DFT results

[HfCl3(OH)(H2O)2]⁰(aq), octahedral structure, 2S + 1 = 1; ωB97M-V/SMD//B3LYP-D4 with no outer waters; smallest Hf–Cl Wiberg bond index (WBI) 0.74; maximum Hf–Cl Wiberg bond index 0.83; WBO(Hf–OH) 1.09; lowest Hf–H2O bond order (Wiberg) 0.32; highest WBI among the Hf–H2O bonds 0.34
[HfCl4(H2O)2]⁰(aq), octahedral structure, 2S + 1 = 1; ωB97M-V/SMD//B3LYP-D4 with no outer waters; smallest Hf–Cl Wiberg bond index (WBI) 0.81; maximum Hf–Cl Wiberg bond index 0.91; Hf–O(water) Wiberg bond order 0.36